compound, space group, case, functional, formation energy E_f [eV]
GaP, R-3m, "neutral Ga-on-P antisite, under +0.75% of biaxial strain in the (0001) plane, 28-atom cell, P-rich", PET-OMat-S (machine-learned potential), 2.16
mäkinenite (nickel monoselenide), -, "neutral Se-on-Ni antisite defect, supercell of 30 atoms, under selenium-rich conditions", PET-OMat-S (machine-learned potential), 1.53